| Crystal | Symmetry | Theory | Volume [Å³ per atom] |
|---|---|---|---|
| TaTi2W3 | #156 | EAM (force field) | 17 |